{"formula": "amorphous SiO2 with 4.1×10¹⁴ OH/cm²", "case": "reaction O-[C3H9Si]* + Co(iPr-amd)2 → O-Co(iPr-amd)* + [C3H9Si]iPr-amd (Co(iPr-amd)2 = bis(N,N'-diisopropylacetamidinato)cobalt) at a full inhibitor layer of (dimethylamino)trimethylsilane (bound by SiMe3(NMe2) + H* → SiC3H9* + C2H7N; 2.8 per nm²), less one molecule per cell,, surface cell area 1.45 nm², p = 10 Pa", "xc": "transition-state theory on ωB97M-V//r²SCAN+rVV10", "remark": "not checked against measurements; a higher saddle may lie on the way; an unconfirmed saddle; one patch of a glass that a learned potential made; the slab has a lower form; with estimated vibrations", "base-10 logarithm of the unimolecular rate constant from the adsorbed state in s⁻¹ at 250 °C": -17.8}
{"formula": "amorphous HfO2 with 6.7×10¹⁴ OH/cm²", "case": "reaction Hf(NMe2)4 → HfC8H24N4(H)* (in which the surface's O-H bond parts, with what it took from the surface in brackets; Hf(NMe2)4 = tetrakis(dimethylamido)hafnium) at a full inhibitor layer of butyltrihydroxysilane (bound by Si(nBu)(OH)3 + OH* → SiC4H11O3* + H2O; 4.2 per nm²), surface cell area 1.19 nm², p = 10 Pa", "xc": "transition-state theory on HSE06-D3(BJ)//r²SCAN+rVV10", "remark": "not checked against measurements; from a constrained structure, not a true saddle; one patch of a glass that a learned potential made; the reference layer relaxed to a lower form; the top may be a constrained point on the way into the layer; with estimated vibrations", "base-10 logarithm of the unimolecular rate constant from the adsorbed state in s⁻¹ at 250 °C": -1.9}
{"formula": "bare TiN(100)", "case": "reaction Mo(CO)6 → Mo(CO)5* + CO* at a full inhibitor layer of octylphosphonic acid (bound by OctPO3H2 → PC8H18O3* + ½ H2; 5.0 per nm²), less one molecule per cell,, 1.78 nm² cell, gas at 10 Pa", "xc": "transition-state theory on rev-vdW-DF2//r²SCAN+rVV10", "remark": "not checked against measurements; a surface atom is drawn up, over an unknown barrier; from a constrained structure, not a true saddle; its electronic state is in doubt; with estimated vibrations", "base-10 logarithm of the unimolecular rate constant from the adsorbed state in s⁻¹ at 250 °C": -58.4}
{"formula": "bare W(110)", "case": "reaction MoF6 → MoF5* + F* at a full inhibitor layer of butanal (bound by butanal → C4H7O* + ½ H2; 4.0 per nm²), 1.48 nm² cell, gas at 10 Pa", "xc": "transition-state theory on optB88-vdW//r²SCAN+rVV10", "remark": "not checked against measurements; from a constrained structure, not a true saddle; the adsorbed precursor is ionized, so this holds only at about one per cell; the top may be a constrained point on the way into the layer; with estimated vibrations", "base-10 logarithm of the unimolecular rate constant from the adsorbed state in s⁻¹ at 400 °C": 7.6}